Computed values

Formula  System  Theory  Remark  Result
baddeleyite-type hafnium oxide  complex of Hf-site W and an O vacancy defect, charge -1, spin 3/2, on the O site with 3 Hf at a mean 2.08 Å, about C1 symmetry, nucleus: O with 1 W at 2.02 Å and 2 Hf at 2.02 to 2.09 Å, 2.02 Å from the atom with the most spin  r2SCAN on HSE06 geometries  -  e²qQ/h for ¹⁷O -1.71 MHz; Voronoi spin population of the atom 0.121 electrons
H-terminated 4H-SiC(000$\bar{1}$) (one H per top C atom) after adsorption of 3.1 HF per nm²  lateral cell area of 0.98 nm²  r2SCAN+rVV10  a rebuilt layer, which a real surface needn't reach; on the hexagonally stacked one of this polytype's two terraces; this method missed its lab check on level shifts  VBM of the upper half of the slab vs. vacuum -4.95 eV; LUMO energy of the top half of the slab with respect to the vacuum level -2.02 eV